Simulation summary

Formula; Space group; Theory; Lowest zone-center optical phonon frequency (negative if imaginary) [1/cm]
ZnSiN2 (zinc silicon nitride); I-42d, No. 122; PET-OMAD-S (machine-learned potential); 167.6